Computed values

* the gas-phase ion-pair formation e⁻ + Ru(allyl)(CO)3 → Ru(CO)3⁻ + allyl⁺ + e⁻: r2SCAN-D4//ωB97X-D3(BJ) (remark: not checked against measurements) thermochemical threshold energy at 0 K 8.83 eV